First-principles data

Crystal  Space group  Method  Remark  Computed band gap [eV]
Li₄Sr₃Si₂N₆  C2/m  HSE  -  3.21
Nd₃GaTe₂  C2/m  HSE  4f levels left out  0.00
anti-Ruddlesden-Popper Sr4Sb2O  I4/mmm  HSE  -  1.54
RbLiBeTe2  I-4m2  HSE  -  2.88
MnAlSi  I4mm  HSE  -  2.04
CaSc₂O₄  Cmcm  r²SCAN  -  3.32
Cs₂OsO₅  Fmm2  r²SCAN  -  2.18
Sr3Ni4Cu2P6  Immm  r²SCAN  -  0.00